Simulation summary

With DFT-r2SCAN, we obtain for Ba2Pd3Ga4Sn (P-4m2) a nearest neighbours (Pd–Ga) of 2.59 Å, a nearest neighbours (Ga–Sn) of 2.75 Å and a nearest neighbours (Ba–Ga) of 3.42 Å.
Calculations on Ba2Tb2Cu2Ti2O11 (P4/mmm) with r²SCAN+U yield a nearest neighbours (Ti–O) of 1.86 Å, a nearest neighbours (Cu–O) of 1.95 Å, a nearest neighbours (Tb–O) of 2.41 Å and a nearest neighbours (Ba–O) of 2.77 Å.
Calculations on Sn6Fe6Ho (Immm) with DFT-r2SCAN yield a nearest neighbours (Fe–Sn) of 2.69 Å and a nearest neighbours (Ho–Sn) of 3.00 Å.
With DFT-r2SCAN, we obtain for intermetallic Sc$_{5}$Au$_{3}$ (P6$_{3}$/mcm, #193) a nearest neighbours (Sc–Sc) of 2.79 Å and a nearest neighbours (Sc–Au) of 2.87 Å.
Calculations on intermetallic Ca$_{2}$Ag$_{3}$GaSn$_{4}$ (P$\bar{4}$m2, #115) with DFT-r2SCAN yield a nearest neighbours (Ag–Sn) of 2.66 Å, a nearest neighbours (Ga–Sn) of 2.79 Å and a nearest neighbours (Ca–Ag) of 3.40 Å.
Calculations on intermetallic PtAu$_{2}$Zn$_{4}$ (Cmmm, #65) with DFT-r2SCAN yield a nearest neighbours (Au–Zn) of 2.61 Å and a nearest neighbours (Pt–Zn) of 2.65 Å.
Calculations on RbLaSeS (R3m) with r²SCAN+rVV10 yield a nearest neighbours (La–S) of 2.92 Å, a nearest neighbours (La–Se) of 3.02 Å and a nearest neighbours (Rb–S) of 3.40 Å.
Calculations on intermetallic Mg$_{2}$Pd$_{3}$In (P$\bar{3}$m1, #164) with DFT-r2SCAN yield a nearest neighbours (Mg–Pd) of 2.72 Å and a nearest neighbours (Pd–In) of 2.77 Å.
Calculations on La3FeSn3 (C2/m) with DFT-r2SCAN yield a nearest neighbours (Fe–Sn) of 2.68 Å, a nearest neighbours (Sn–Sn) of 3.05 Å and a nearest neighbours (La–Sn) of 3.26 Å.
Calculations on the barium zinc germanide BaZn$_{2}$Ge$_{2}$ (I4/mmm, #139) with DFT-r2SCAN yield a nearest neighbours (Zn–Zn) of 2.58 Å, a nearest neighbours (Zn–Ge) of 2.65 Å and a nearest neighbours (Ba–Zn) of 3.45 Å.
With DFT-r2SCAN, we obtain for Mg2Co5SiB2 (P4/mbm) a nearest neighbours (Co–B) of 2.02 Å, a nearest neighbours (Co–Si) of 2.37 Å and a nearest neighbours (Mg–B) of 2.46 Å.
With DFT-r2SCAN, we obtain for intermetallic TaPt$_{8}$Zn$_{2}$ (C2/m, #12) a nearest neighbours (Pt–Zn) of 2.65 Å and a nearest neighbours (Ta–Pt) of 2.73 Å.